First-principles data

orthorhombic ordered Hg0.75Zn0.25S0.5Se0.5 (space group Pmm2, #25), substitutional arsenic impurity at the selenium site (As_Se), 1 out of 8
functional: r²SCAN
substitutional energy: 1.47 eV

triclinic ordered GeS0.375Se0.125Te0.5 (space group P1, #1), substitutional gallium impurity at the germanium site (Ga_Ge) (site 2 of 8), 1 out of 16
functional: PBEsol
length of lattice vector a: 3.967 angstrom
lattice constant b: 9.046 angstrom
c-axis length: 10.96 angstrom
average distance from the impurity site to the 6 nearest atoms: 2.912 angstrom
relative change in mean atomic volume: -0.930 %

rhombohedral Cu2Ir3 (space group R-3m, #166), (10-11)-oriented surface, 6.9 Å thick
functional: r²SCAN
average DOS within approximately ±0.2 eV of the Fermi level: 1.018 states/eV per atom

hexagonal Nb2Zr3Ge3 (space group P6_3/mcm, #193), substitutional indium impurity at the germanium site (In_Ge), 1 out of 12
functional: PBEsol
average DOS within approximately ±0.4 eV of the Fermi level: 0.581 states/eV per atom

CsLi2Sb (space group Pmmn), (100) surface, 19.1 Å film
functional: PBEsol
surface energy per unit area: 0.47 J/m²

tetragonal SnAlZn2Ba (space group I4mm, #107), (100)-oriented surface, 6.9 Å thick
functional: rMS-RPBEl
average DOS within approximately ±0.2 eV of the Fermi level: 0.458 states/eV per atom

trigonal Co2TaP2 (space group P-3m1, #164)
functional: r²SCAN
length of lattice vector a: 3.585 angstrom
c-axis length: 5.820 angstrom

MgCd2HgS4 (space group I-42m), Be substituting for Mg, 1 in 4
functional: HSE06
substitutional energy: 1.19 eV

PbSe (space group P63/mmc), (10-10) surface, 10.9 Å film
functional: HSE06
remark: doubtful: it includes the strain energy of another functional's geometry
surface energy per unit area: 0.28 J/m²

tetragonal RhScLaSi2 (space group I-4m2, #119)
functional: HSE06
average DOS within approximately ±0.4 eV of the Fermi level: 0.341 states/eV per atom

ordered HfPtS1.5Se2.5, neutral missing selenium atom (v_Se) (site 2 of 3) in a sheet, 36 atoms/cell
functional: HSE06
remark: doubtful
ionisation energy: 6.00 eV

Mn2CuAs2O8 (space group P-1), neutral O vacancy (site 4 of 4), 26-atom cell
functional: vdW-DF2
remark: doubtful: the moment doesn't fit the electron count, so bands are partly filled on this k-mesh
total magnetic moment per cell: 20.62 μ_B
maximum local spin moment: 4.381 μ_B